Calculated properties

the third intermediate in the aqueous cleavage of the W-N bond of WO2(OH)-NHWO2OH (a cluster model of the oxidised surface of a nitride of W) by HO2⁻ (keeping its O-O bond), 3 further explicit waters, etchant at 1 mol/L, a path on which the metal first binds the new group; at this point: with the bond whole and a new group other than water on the metal / ωB97M-V/SMD//B3LYP-D4 / W–N(leaving group) Wiberg bond index: 0.48 / charge of the central W in Knizia's intrinsic atomic orbital scheme: 2.05 e / q_IAO(leaving N): -0.93 e